Calculated properties

HSE06 ΔSCF on r²SCAN+rVV10 geometries gives a Sn atom (in C2H7OSn; bonded to O and 2 C, and to O of the surface) of the adsorbed product of the step O-SnMe3* + H2O → O-SnMe2(OH)* + CH4 (earlier: SnMe4 binds at O-H and loses Me as CH4) on ZnO(0001) (wurtzite, hydroxylated, 5.6 bridging OH/nm²) (coverage 0.92 × 10¹⁴ cm⁻²) (remark: its lab check passed, but had no case like this; the slab has an unscreened polarization field; the slab's own field lowers the top's lines by roughly 0.2 eV against the substrate's; its calibration, in a metal, may not carry over; the product may have lower forms) a binding energy Eb of the tin 3d5/2 level with respect to the vacuum level of the surface without adsorbates (calibrated to one measured line) of 490.04 eV.